Calculated properties

Within rev-vdW-DF2, SrPt3Ga2 (P6/mmm) is found to have a min. optical phonon freq. at Γ (imag. as negative) of 46.18 cm-1. Within PET-OMat-S (machine-learned potential), Au2In7Sn (P1) is found to have a Hill-averaged shear modulus GH of 8.71 GPa, a Hill-averaged Young's modulus of 24.65 GPa, a highest phonon frequency at q = 0 for the cell used in the calculation of 126.7 cm-1, an energy of mixing ΔE_mix (reference states: AuSn4 and AuIn4, both in space group Ccce) of -4.007 meV per atom, a polycrystalline Poisson's ratio ν (Hill average) of 0.415 and a vL (polycrystal) of 2.669 km/s. Al4P3Sb (I-42m) was studied in N12, where its calculated energy gap equals 1.12 eV. PbSiO4 (P2/c) was studied in DFT-PBEsol, where its bulk modulus B0 equals 184 GPa.